Calculations on Cu1 Ge2 La1 Pt1 (P4/nmm) with r2SCAN yield a magnetic moment per atom of 0.00 μB per atom. With r2SCAN, we obtain for Ir2 Pb3(10$\bar{1}$4) (R$\bar{3}$c) (remark: perhaps lowered by a distortion) an E$_{surf}$ of 0.81 J/m^2. With r2SCAN, we obtain for La6 O12 Ta1(31$\bar{4}$2) (R$\bar{3}$) a WF of 5.10 eV. With r2SCAN, we obtain for N3 Sc2 Zr1 (P$\bar{3}$m1) a bulk modulus K of 229 GPa.